Simulation summary

amorphous InGaZnO4 (cooled at 3 K/ps), Ga atom (bonded to 4 O; 2.71 Å from the defect) at interstitial H (charge -1; as H on metal; nearest metals In at 1.9 Å, In at 2.0 Å, Ga at 2.7 Å, Ga at 2.8 Å and Zn at 3.0 Å) / LAK on r²SCAN geometries (remark: such values missed their lab check; a learned potential made the glass; usually not the lowest form at this charge) / ⁷¹Ga quadrupole coupling constant (C_Q) -8.1 MHz
Ga2O3 in the amorphous phase, Ga atom (bonded to 5 O; 3.44 Å from the defect) at an O vacancy holding two H (charge 0; as two H on metals; the missing O was bonded to 3 Ga; nearest metals Ga at 1.8 Å, Ga at 1.8 Å, Ga at 2.5 Å, Ga at 3.1 Å and Ga at 3.5 Å) / LAK on r²SCAN geometries (remark: such values missed their lab check; a learned potential made the glass) / ⁷¹Ga quadrupole coupling constant (C_Q) 14.0 MHz
amorphous oxide with a metal composition of In:Ga:Zn = 2:2:1, Ga atom (bonded to 4 O; 3.94 Å from the defect) at interstitial H (charge -1; as H on metal; nearest metals Ga at 1.8 Å, In at 2.0 Å, In at 2.7 Å, In at 3.0 Å and Ga at 3.0 Å) / DFT (r2SCAN) (remark: such values missed their lab check; a learned potential made the glass; usually not the lowest form at this charge) / ⁷¹Ga quadrupole coupling constant (C_Q) 12.4 MHz / electric field gradient asymmetry parameter 0.69